DFT results

| Formula | Symmetry | Case | Functional | Remark | E_form [eV per atom] |
|---|---|---|---|---|---|
| monoclinic ordered TiSi1.25Ge0.75 | Cm | - | GGA-PBEsol | - | -0.60 |
| orthorhombic tantalum vanadium boride (TaVB3) | Cmcm | - | r²SCAN+SOC | doubtful: it includes the strain energy of another functional's geometry | -0.81 |
| tetragonal Rb2HgGeSe4 | I-42m | - | HSE06 hybrid DFT | doubtful: it includes the strain energy of another functional's geometry | -0.79 |
| tetragonal Mg-Ta-Rh compound MgTaRh2 | P4/mmm | - | r²SCAN-L | - | -0.54 |
| tetragonal Nb-Mn-Al compound Nb4Mn5Al | P4/mmm | - | r2SCAN meta-GGA | doubtful: it includes the strain energy of another functional's geometry | 0.01 |
| Ca2VO4 | Pbam | - | r²SCAN+D3(BJ)-ATM | - | -3.09 |
| tetragonal Ti-Zn-Al compound Ti5Zn2Al | I4/mmm | - | BEEF-vdW | doubtful: it includes the strain energy of another functional's geometry | -0.23 |
| triclinic hafnium tantalum aluminum carbide (HfTa2AlC4) | P1 | - | MACE-MPA-0 (machine-learned potential) | - | -0.47 |
| Ta2WMo3N4 | P4mm | - | GGA-PBEsol | - | -0.71 |
| orthorhombic MoReS3Te | Pmn21 | 2D form, 1 ML | r²SCAN+D3(BJ) | - | -0.46 |
| V6BC3 | C2/m | - | r2SCAN meta-GGA | - | -0.54 |
| orthorhombic AtBr2Cl | Cmc21 | - | r²SCAN+D3(BJ) | doubtful: it relaxed to a cell whose proportions differ from the given one's by over 8% | -0.49 |
| triclinic SnSi6Ge5 | P1 | - | r2SCAN meta-GGA | doubtful: it includes the strain energy of another functional's geometry | 0.24 |
| rhombohedral Bi6TeO12 | R-3 | - | r2SCAN meta-GGA | - | -1.28 |
| Zr2Ti2Nb2Ni9 | P1 | - | BEEF-vdW | doubtful: it includes the strain energy of another functional's geometry | -0.24 |
| Hf2MoPtSi2 | Pmn21 | - | r2SCAN meta-GGA | - | -0.88 |
| tetragonal SrTaNO2 | I4cm | - | MS-B86bl | - | -2.23 |
| tetragonal calcium nickel ruthenium germanide (CaNiRuGe2) | I-4m2 | - | MACE-MPA-0 (machine-learned potential) | - | -0.55 |
| Ti7Ni3 | P63mc | - | SevenNet-l3i5 (machine-learned potential) | - | -0.28 |
| orthorhombic Ag2AsSe3 | Imm2 | - | SG4 | doubtful: it includes the strain energy of another functional's geometry | -0.01 |
| rhombohedral Pd-Au-Zn compound PdAu8Zn6 | R-3 | - | SevenNet-0 (machine-learned potential) | - | -0.22 |
| Co3PdNi | R3m | - | rev-vdW-DF2 | doubtful: it includes the strain energy of another functional's geometry | 0.08 |
| monoclinic LiH4PCO3 | P21/c | - | DFT-LDA | doubtful: it includes the strain energy of another functional's geometry | -1.46 |
| orthorhombic Ti-Nb-Mo compound Ti2NbMo3 | Amm2 | - | r²SCAN+SOC | doubtful: it includes the strain energy of another functional's geometry | -0.12 |